CH3O/η2-CuAl(001) (Al/Cu-terminated, b < c < a setting), 1.23 nm² surface supercell
functional: RPBE//rev-vdW-DF2
remark: not checked against measurements
mean formation energy per adsorbate (0.8 per nm², against CH4(g), H2O(g) and H2(g)): 0.24 eV

bare Si(111)-2×2 with adatoms, band of the Si-Si stretch of SiH bonded to two Cl and Si (mixed with the symmetric Si-Cl stretch of Cl bonded to Si; motion of the slab's own bonds; one mode per cell) at the reacting site after the step SiH2Cl2(g) → SiHCl2* + H* (at an adatom and the nearest rest atom (bare Si and bare Si)), 1.5 nm² supercell
functional: r²SCAN+rVV10
remark: the product may have lower forms
mean length of the stretching bonds: 2.342 Å
Cartesian force constant between the bond's two atoms (along the bond): 9.3 eV/Å²

the reaction SiHI3* → SiHI2* + I* on Si-terminated Mo5Si3(110)
functional: r²SCAN+rVV10//rev-vdW-DF2
remark: not checked against measurements
reaction energy (each species adsorbed separately): -2.42 eV

monoclinic HfO2 in P21/c, (Si_{Hf}–La_{Hf}) defect complex, charge 0, spin 1/2, about C1 symmetry, nucleus: Hf with 7 O at 2.01 to 2.33 Å, 2.11 Å from the atom with the most spin
functional: r²SCAN on HSE06 geometries
remark: a lower, rearranged state exists; the isotropic part lacks core polarization
isotropic ¹⁷⁷Hf hyperfine coupling a: -12.8 MHz
axial ¹⁷⁷Hf hyperfine coupling b (A∥ = a + 2b): 0.49 MHz

amorphous In-Ga-Zn-O (In:Ga:Zn = 1:1:4), O atom (bonded to 1 Ga and 3 Zn; to 1 Ga and 2 Zn without the defect; 3.11 Å from the defect) at an O vacancy holding one H (charge +1; as H on metal; the missing O was bonded to 1 In and 2 Zn; nearest metals Zn at 1.7 Å, Zn at 1.7 Å, Zn at 2.8 Å, In at 3.0 Å and In at 3.3 Å)
functional: HSE06 on r²SCAN geometries
remark: such values missed their lab check; a learned potential made the glass; includes a lasting rearrangement of the glass; the sign means little, as η is near 1
quadrupole coupling C_Q of ¹⁷O: -2.42 MHz

amorphous InGaZnO4 of low density (5.24 g/cm³), Zn atom (bonded to 3 O; to 4 O without the defect; 3.61 Å from the defect) at interstitial H (charge -1; as a hydroxyl; nearest metals Zn at 2.6 Å, In at 2.7 Å, Ga at 3.4 Å, Ga at 3.5 Å and Zn at 3.6 Å)
functional: LAK on r²SCAN geometries
remark: such values missed their lab check; a learned potential made the glass; metals trap two of the electrons, and in HSE06 such forms are almost never as stable as charge +1; includes a lasting rearrangement of the glass
quadrupole coupling C_Q of ⁶⁷Zn: 53.9 MHz

transfer of one hydrogen atom from NH3* to the surface, leaving NH2*, on Ir(111) initially covered with 1.9 Cp rings/nm², 1.61 nm² surface supercell
functional: harmonic transition-state theory on r²SCAN+rVV10//rev-vdW-DF2
remark: the same calculation in rev-vdW-DF2 missed its lab check on clean surfaces' barriers; the layer has a lower arrangement that the search missed
log10 of the forward rate constant in s⁻¹ (200 °C): 1.5
log10 of the forward rate constant in s⁻¹ (300 °C): 3.4
log10 of the forward rate constant in s⁻¹ (400 °C): 4.8

amorphous In-Ga-Zn-O (In:Ga:Zn = 1:3:6), O atom (neighbours Zn at 2.06 Å (which has 4 O), Zn at 2.08 Å (5 O), In at 2.11 Å (5 O), In at 2.14 Å (4 O); 2.78 Å from the defect) at an O vacancy holding one H (charge 0; as H on metal; the missing O was bonded to 3 In and 1 Zn; nearest metals Zn at 2.3 Å, In at 2.3 Å, In at 2.3 Å, In at 2.6 Å and In at 3.0 Å)
functional: HSE06 on r²SCAN geometries
remark: a learned potential made the glass; it may ionize in a larger cell; this form is never the stable one in HSE06
net s spin on the atom (in its PAW sphere): 0.008 electrons
net p spin on the atom (in its PAW sphere): 0.048 electrons

wurtzite GaN with Sr on 8.33% of the cation sites and Sn on 8.33% of the cation sites, stress-free, one quasi-random Ga40Sr4Sn4N48 cell
functional: PBEsol
remark: not checked against measurements
electromechanical coupling kt²: 1.7 %

clean MgO(100) surface, one impact of a neutral 35 eV Ar atom, incident along the normal, aimed at a point 0.1 Å from the highest Mg atom, on a line that passes 0.10 Å from Mg at the top and 0.09 Å from O 2.1 Å below the top, slab at 0 K, depths below the host's highest atom, negative above it
functional: r²SCAN molecular dynamics
remark: the total energy wasn't well conserved; one trajectory, not a mean
gain in potential energy (at 1 fs): -0.03 eV
gain in potential energy (at 6 fs): -0.05 eV
gain in potential energy (at 11 fs): 0.00 eV
gain in potential energy (at 16 fs): 0.91 eV
gain in potential energy (at 21.3 fs): 10.07 eV
gain in potential energy (at 23.7 fs): 15.62 eV

one boron atom introduced into the amorphous TaN structure, average over simulation cells, zero-point energy not included
functional: PBEsol on rescaled r²SCAN geometries
remark: not checked against measurements; the glass itself settled at a site, which makes this unsure; a most stable site has a host atom moved to another place, and a lower one may have been missed; for H in metallic glasses such barriers are mostly above the measured ones; a learned potential made the glass
activation energy of diffusion: 3.13 eV

4H-SiC, (V_{Si}–Al_{Si}) defect complex, Si_h–Si_k site pair, M(q = -1) = 2 μ_B, M(q = -2) = 3 μ_B
functional: r²SCAN
remark: the same atoms are lower as another defect; the spin is unsure; may be a broken-symmetry spin state; the pair isn't bound at some charges; such energies were too low in their lab check
vertical emission energy if radiative (electron capture at charge -1): 1.09 eV
vertical photoionization energy (electron release from charge -2): 1.52 eV
vertical emission energy if radiative (hole capture at charge -2): 1.09 eV
vertical photoionization energy (hole release from charge -1): 1.52 eV